With r2SCAN+rVV10, we obtain for ZnEt2 adsorbed on diamond(100)-(2×1), with one H on each dimer atom (associative (non-dissociative) adsorption at 0.99 nm⁻²) a Bader charge on the adsorbate (net, positive for electron loss) of -0.01 e and an E_vac(after adsorption) − E_vac(before adsorption) of 0.01 eV.

Calculations on HNEt2 adsorbed on Ru(0001), with a full layer of H in fcc hollows (associative (non-dissociative) adsorption at 0.99 nm⁻²) with r2SCAN+rVV10 yield a Bader charge on the adsorbate (net, positive for electron loss) of 0.13 e and a work function change upon adsorption of -1.00 eV.

Calculations on the Ni(CH2CHCH2)/NiAl(110) adsorption system (Al/Ni-terminated, 6.4 Al(CH3)/nm² preadsorbed) (cell cross-section 0.94 nm^2) with rev-vdW-DF2 (remark: the layer rearranges into a higher form than its reference, and a lower one may exist) yield a Bader charge on the adsorbate (net) of -0.72 e, an adsorption-induced work function change of -0.01 eV and a top harmonic vibrational frequency of the adsorbed species of 3129 cm⁻¹.

Calculations on atomic H adsorbed on bare monoclinic HfO2(-111) (coverage of 0.76 × 10¹⁴ cm⁻²) with r2SCAN+rVV10 yield a Bader charge on the adsorbate (net, positive for electron loss) of 0.58 e, an E_vac(after adsorption) − E_vac(before adsorption) of -0.19 eV and a magnitude of the net Hirshfeld spin moment on the adsorbate of 0.00 μ_B.